Si(100)(2×1) with two H atoms per dimer (one on each Si), etch step (*Si)2SiH2 → the surface without it + SiH2(g) (SiH2 leaving; once the site has reacted with 1 H2), 1.18 nm² cell by HSE06-D3(BJ)//r2SCAN+rVV10 (remark: r2SCAN+rVV10 missed its lab check on barriers; no saddle was found) => reaction barrier height 4.98 eV
α-quartz SiO2(0001) with 9.7 F per nm², etch step (*O)2SiF2 + ClF3(g) → (*O)SiF3 + *OClF2 (ClF3 breaking the Si-O back bond), 1.44 nm² cell by rev-vdW-DF2//r2SCAN+rVV10 (remark: r2SCAN+rVV10 missed its lab check on barriers; a lower path may exist) => Ea from the adsorbed state 1.43 eV, saddle-point energy relative to the separated reactants 1.21 eV, overall barrier height, max(Ej − Ei) for state j after state i 1.43 eV